* lead-doped tetragonal Hf$_{0.5}$Zr$_{0.5}$O$_2$ (space group P42/nmc) with Pb on 3.12% of its cation sites and compensating vacancies on 1.56% of its O sites, σ = 0, single SQS configuration, Zr$_{16}$Hf$_{15}$PbO$_{63}$: r²SCAN+rVV10 (remark: the cell is held, and may deform if free) ⟨Z*⟩ of Pb 3.27 e, ⟨Z*⟩ of Hf 5.30 e, ⟨Z*⟩ of Zr 5.42 e, ⟨Z*⟩ of O -2.69 e